Simulation summary

| formula | case | theory | remark | q_max (most positive stable charge) [e] |
|---|---|---|---|---|
| monoclinic HfO2 | Y_Hf–Al_Hf center | hybrid DFT (HSE06) | the host may rearrange around Al_Hf–Y_Hf(0); shallow levels aren't counted | 0 |